{"formula": "diamond cubic Si", "sg": "Fd-3m", "case": "interstitial Tc, charge -1, spin 1, about Td symmetry, nucleus: Si with 4 Si at 2.31 to 2.36 Å, 4.77 Å from the atom with the most spin, mean of 4 alike", "xc": "r2SCAN on HSE06 geometries", "remark": "sensitive to the k-mesh; the isotropic part lacks core polarization", "²⁹Si isotropic hf coupling (A_xx + A_yy + A_zz)/3 [MHz]": 6.36, "silicon-29 dipolar hyperfine coupling constant (A∥ − A_iso)/2 [MHz]": 0.27}
{"formula": "surface reaction CH3O_ads → HCHO_ads + H_ads on single-crystal Ru(10-11)", "xc": "r2SCAN+rVV10//rev-vdW-DF2", "remark": "the same calculation in rev-vdW-DF2 missed its lab check", "activation barrier relative to the adsorbed reactant [eV]": 0.73}
{"formula": "amorphous In-Ga oxide (In:Ga = 1:5)", "case": "O atom (bonded to 1 In and 2 Ga; 2.95 Å from the defect) at an O vacancy (charge +2; the missing O was bonded to 3 Ga; nearest metals Ga at 2.0 Å, Ga at 2.2 Å, Ga at 2.3 Å, Ga at 3.2 Å and Ga at 3.9 Å)", "xc": "LAK on r2SCAN geometries", "remark": "such values missed their lab check; a learned potential made the glass", "nuclear quadrupole coupling constant C_Q of ¹⁷O [MHz]": 4.93}
{"formula": "GaN (wurtzite), Zn content 8.33% and Hf content 8.33% of cation sites", "case": "(0001) thin film under 0% biaxial strain, one quasirandom Ga40Zn4Hf4N48 supercell", "xc": "r2SCAN", "remark": "the same calculation in r2SCAN+rVV10 missed its lab check", "basal-plane high-frequency permittivity ε_∞,11, 3 ∥ c": 5.64, "high-frequency relative permittivity ε_∞ along c": 5.86}
{"formula": "fluorinated α-Al2O3 (0001) surface with an F coverage of 10.2 nm⁻²", "case": "ligand transfer F* + Al(CH3)3 → CH3* + AlF(CH3)2, which hands CH3 to a top Al atom (originally bonded to 2 O and 2 F), surface unit cell of 1.37 nm²", "xc": "r2SCAN+rVV10", "remark": "the saddle may be that of another motion; the starting site has a lower form", "zero-point energy contribution to the activation energy from the adsorbed state [eV]": -0.03, "change in zero-point energy from the separated reactants to the transition state [eV]": 0.07}
{"formula": "unsupported w-AlN(0001) film (P6_3mc, 2 cation layers)", "case": "(2×2) cell, F⁻(ads) on the + face, H⁺(ads) on the − face, 3 of each per 33 Å²", "xc": "HSE06 on r2SCAN+rVV10 geometries", "remark": "this method missed its lab check; sensitive to the arrangement of H; the k-mesh can miss a band edge", "ionisation potential from the bulk valence band maximum at the positively polarised face [eV]": 9.96, "IE from the bulk valence band edge (P⁻ face) [eV]": 5.39}
{"formula": "monoclinic zirconium dioxide", "sg": "P21/c", "case": "silver dopant on a zirconium site, ground-state configuration in each charge state", "xc": "HSE06", "remark": "not checked against measurements", "relaxation volume ΔV_rel of the -1 charge state, Fermi energy at the valence band edge [Å3]": 3.0, "defect relaxation volume in charge state -1 at E_F = E_CBM [Å3]": 3.5, "dΔE_f/dε for (001) in-plane biaxial strain (positive in tension), q = -1, ε_F = 0 at the VBM [meV/%]": -148, "strain coefficient of the formation energy for uniaxial stress along [100], tension positive, charge state q = -1, E_F = VBM [meV/%]": -20}
{"formula": "neutral loss of CO on electron ionization of gaseous CoI(CO)2 (products: CoI(CO)⁺ + CO + 2 e⁻)", "xc": "r2SCAN-D4//ωB97X-D3(BJ)", "remark": "not checked against measurements; a ground state's spin is unsure", "0 K thermochemical threshold energy [eV]": 9.94}
{"formula": "GaN (wurtzite), Li content 12.5% and Ta content 12.5% of cation sites", "case": "cell and ions relaxed to zero stress, one Ga36Li6Ta6N48 SQS cell, single ferroelectric domain", "xc": "HSE06", "remark": "the same calculation in r2SCAN+rVV10 missed its lab check; functionals disagree widely", "piezoelectric modulus d33 [pm/V]": -0.9, "effective d33,f of a film clamped by its substrate, along c [pm/V]": -1.75}
{"formula": "gaseous Fe(OH)", "case": "name: hydroxoiron", "xc": "binary-encounter-Bethe (BEB) theory on Hartree-Fock orbitals with an ωB97M-V threshold", "remark": "not checked against measurements; Hartree-Fock's electronic state may differ from DFT's; a ground state's spin is unsure", "total electron impact ionisation cross-section at 8 eV [Å²]": 0.0877, "total electron impact ionisation cross-section at 10 eV [Å²]": 0.482, "total electron impact ionisation cross-section at 12 eV [Å²]": 0.816, "total electron impact ionisation cross-section at 15 eV [Å²]": 1.51, "total electron impact ionisation cross-section at 20 eV [Å²]": 2.55, "total electron impact ionisation cross-section at 30 eV [Å²]": 3.97}
{"formula": "4H-silicon carbide", "case": "nitrogen interstitial defect, 4H polytype, neutral, 1 unpaired electron, 1e20 defects/cm³, averaged over directions", "xc": "PBEsol (partly with r2SCAN force constants) + T-matrix and Boltzmann transport", "remark": "the same calculation in r2SCAN missed its lab check; leaves out scattering by the defect's spin or reorientation; from a small supercell, whose images affect the defect strongly", "loss of lattice thermal conductivity (LTC) at 300 K [%]": 54, "defect contribution to the thermal resistivity at 300 K [m K/kW]": 2.7}
{"formula": "second transition state in the aqueous oxidation of the Si-Ge bond of Si(GeH3)(OH)2-GeH3 (a cluster model of SiGe) by HOCl", "case": "3 further explicit waters, etchant at 1 mol/L, multistep oxidation; at this point: Ge-O forms, Si-Ge breaks and O-Cl breaks", "xc": "ωB97M-V/SMD//B3LYP-D4", "Wiberg bond index of the Si–Ge bond to the leaving group": 0.74, "q_IAO(central Si) [e]": 1.24, "IAO charge q(Ge) of the leaving atom [e]": 0.14}
{"formula": "bare, unpassivated (110) NiAl", "case": "Cl atom (bonded to Al and 2 Ni of the surface) of reacted Si2Cl6 (split into Cl5Si2 (on Ni) and Cl (on Al and Ni)), surface coverage 1.08 nm⁻²", "xc": "RPBE ΔSCF on r2SCAN+rVV10 geometries", "remark": "its lab check passed, but had no case like this; other products may be lower", "Fermi-referenced Cl 2p3/2 XPS binding energy calibrated to a single measured peak [eV]": 198.95}
{"formula": "Ge(100)-2×1 saturated with one OH and one H per dimer (OH groups aligned on one side of the row)", "case": "band of the Ge-H stretch of GeH bonded to three Ge (one mode per cell) at the reacting site after the step O-H* + MoO2Cl2 → O-MoO2Cl* + HCl, 1.3 nm² supercell", "xc": "PBEsol", "remark": "not checked against measurements; the product may have lower forms", "I_IR per cell (E ⊥ surface) [km/mol]": 1.8}
{"formula": "amorphous-phase InGaZnO4", "case": "O atom (bonded to 3 In and 1 Zn; 2.98 Å from the defect) at interstitial H (charge -1; as H on metal; nearest metals In at 1.9 Å, In at 2.0 Å, Zn at 3.3 Å, Zn at 3.3 Å and Ga at 3.3 Å)", "xc": "r2SCAN", "remark": "such values missed their lab check; a learned potential made the glass; usually not the lowest form at this charge; the sign means little, as η is near 1", "nuclear quadrupole coupling constant C_Q of ¹⁷O [MHz]": 2.31, "EFG asymmetry parameter η": 0.91}
{"formula": "SiCl2(CH3)2 on the (111) surface of iridium", "xc": "rev-vdW-DF2", "d_min(Cl–Ir), adsorbate Cl to surface Ir [Å]": 2.62, "adsorbate C–Si bond length [Å]": 1.85, "r_max(Si–Cl), adsorbate-internal bonds [Å]": 2.14}
{"formula": "amorphous ternary oxide containing gallium and zinc in a mole ratio of 1 to 5", "case": "O atom (neighbours Ga at 1.80 Å (which has 3 O), Zn at 1.94 Å (4 O), Zn at 2.00 Å (5 O); 3.05 Å from the defect) at an O vacancy (charge +1; the missing O was bonded to 2 Ga and 1 Zn; nearest metals Ga at 1.4 Å, Ga at 1.7 Å, Zn at 2.6 Å, Zn at 3.1 Å and Zn at 3.2 Å)", "xc": "HSE06 on r2SCAN geometries", "remark": "not checked against measurements; a learned potential made the glass; the structure isn't a minimum in HSE06; this form is never the stable one in HSE06", "¹⁷O Fermi contact term [MHz]": -16.6, "smallest-magnitude ¹⁷O A-tensor principal component [MHz]": -3.7, "oxygen-17 principal hyperfine parameter A of intermediate magnitude [MHz]": -3.9, "principal ¹⁷O HFCC (largest in magnitude) [MHz]": -42.3}
{"formula": "the gas-phase dissociative ionization e⁻ + Nb(OMe)2 → Nb(OMe) + OCH3⁺ (rearranged) + 2 e⁻", "xc": "PBE0-D3(BJ)//ωB97X-D3(BJ)", "remark": "not checked against measurements", "0 K thermochemical threshold energy [eV]": 12.35}
{"formula": "ionization equilibrium [GeCl4(OH)(H2O)]⁻ ⇌ H⁺ + [GeCl4(OH)2]²⁻ in water", "xc": "PBE0-D3(BJ)/SMD//B3LYP-D4 with 12 explicit outer waters", "remark": "the same calculation in ωB97M-V/SMD missed its lab check; the method's mean absolute error on like measurements is 2.2 log units; a species often fell apart among outer waters", "dissociation constant (pKa, 25 °C)": 3.7}
{"formula": "gas-phase dissociation SbCl2(NMe2)⁻ → SbCl(NMe2) + Cl⁻", "xc": "ωB97M-V//ωB97X-D3(BJ)", "remark": "not checked against measurements", "0 K dissociation energy [eV]": 1.38}
{"formula": "amorphous HfO2 with 6.7 OH per nm²", "case": "reaction ethanedithiol → C2H5S2* + H* (by S-H scission; ethanedithiol = 1,2-ethanedithiol), 1.19 nm² cell, gas at 10 Pa", "xc": "transition-state theory on rev-vdW-DF2//r2SCAN+rVV10", "remark": "this method missed its lab check on sticking probabilities; one patch of a glass that a learned potential made; the product can fall back, so it assumes a further step that takes 1 s; with estimated vibrations", "log10 of the net rate per site in s⁻¹ at 150 °C, ignoring competing reactions": -4.9, "log10 of the net rate per site in s⁻¹ at 250 °C, ignoring competing reactions": -6.6, "log10 of the net rate per site in s⁻¹ at 350 °C, ignoring competing reactions": -7.7, "log10 of the net rate per site in s⁻¹ at 450 °C, ignoring competing reactions": -8.5}
{"formula": "disordered RuO2 layer on Ru(0001), with 3.8 OH per nm² (a model of ruthenium's native oxide) versus amorphous SiO2 with 4.1 OH per nm²", "case": "initial uptake of WF6 with no inhibitor, precursor partial pressure 10 Pa", "xc": "transition-state theory on r2SCAN+rVV10 (no better than guessing on published processes)", "remark": "this method missed its lab check on sticking probabilities; first steps on ideal surfaces, not a film's selectivity; one patch of a glass that a learned potential made; the limits are for a further step that takes 1 s or no time; the slab has a lower form; this approach missed its lab check on selectivity; uptake on oxidised Ru may be too low", "lower limit of log10 of the uptake rate on oxidised Ru over that on SiO2 at 250 °C": 3.3, "lower limit of log10 of the uptake rate on oxidised Ru over that on SiO2 at 400 °C": 1.8, "lower limit of log10 of the uptake rate on oxidised Ru over that on SiO2 at 550 °C": 1.7, "upper limit of the base-10 logarithm of the uptake rate on oxidised ruthenium relative to SiO2 at 250 °C": 4.8, "upper limit of the base-10 logarithm of the uptake rate on oxidised ruthenium relative to SiO2 at 400 °C": 4.5, "upper limit of the base-10 logarithm of the uptake rate on oxidised ruthenium relative to SiO2 at 550 °C": 4.0}
{"formula": "single Ni adatom on a pseudomorphic Ni bilayer on the Cu(111) surface", "xc": "PBEsol", "remark": "not checked against measurements; the added element's arrangement is assumed", "lowest-barrier direction's hop activation energy [eV]": 0.081}
{"formula": "β-Ga2O3", "sg": "C2/m", "case": "Co on Ga's site, charge +1, spin 1/2, on the Ga site with 6 O at a mean 2.00 Å, about Cs symmetry, nucleus: Ga with 6 O at 1.92 to 2.13 Å, 3.09 Å from the atom with the most spin, mean of 2 alike", "xc": "HSE06", "⁶⁹Ga quadrupole coupling constant [MHz]": 10.4, "EFG asymmetry parameter η": 0.76, "net spin within the atom's Voronoi cell [electrons]": 0.001, "local s-channel spin population (PAW-sphere projection) [electrons]": 0.001, "l = 1 component of the spin population in the atom's PAW sphere [electrons]": 0.001}